First-principles data

When MoCr2Ni9 in No. 123 is calculated with r2SCAN meta-GGA, the lightness (L*) is 85, the redness (a*) is 0.00, the CIELAB yellow-blue coordinate b* is -1 and the CIELAB chroma C* is 1.
When C11H11BF2O3S in P-1 is calculated with r2SCAN meta-GGA, the non-SOC r2SCAN band gap is 2.38 eV.